Computed values

When SiMe2(NMe2)2 adsorbed on aminated monoclinic HfO2(001), with 3.8 bridging NH2 and 3.8 bridging OH per nm² (molecular adsorption, coverage 0.95 nm⁻²) is calculated with r2SCAN+rVV10 (remark: the surface is metastable, as it has a lower form), the d_min(H···N) for N-H···N hydrogen bonds donated by the surface is 2.15 Å, the largest Si-N bond length change, adsorbed minus free molecule is 0.023 Å and the largest C-N bond length change, adsorbed minus free molecule is 0.012 Å.